Simulation summary

[r2SCAN+U+rVV10] rhombohedral FeMn₃O₈ in R3̄m: local magnetic moment on Mn = 2.69 μ_B, local magnetic moment on Fe = 2.00 μ_B
[r2SCAN+rVV10] monoclinic PdSr₆P in C2/m: local magnetic moment on Pd = 0.04 μ_B
[r2SCAN+U+rVV10] Ge2VI6 in C2/m: local magnetic moment on V = 2.70 μ_B
[DFT-r2SCAN] L12 MnNi3 in Pm-3m: local magnetic moment on Mn = 3.54 μ_B, local magnetic moment on Ni = 0.74 μ_B; vs measured: ordered moment = 3.2 μB (for Mn, ordered alloy), ordered moment = 0.3 μB (atomically ordered, for Ni)
[DFT-r2SCAN] trigonal Ga₂MnMo₃C₂ in P3m1: local magnetic moment on Mn = 2.50 μ_B
[r2SCAN+rVV10] monoclinic InGdI₆ in C2: local magnetic moment on Gd = 7.01 μ_B
[r2SCAN+rVV10] rhombohedral Ag₃SbBr₈ in R3̄m: local magnetic moment on Ag = 0.15 μ_B, local magnetic moment on Sb = 0.03 μ_B
[DFT-r2SCAN] tetragonal RuTa₂ in I4/mmm: local magnetic moment on Ru = 0.23 μ_B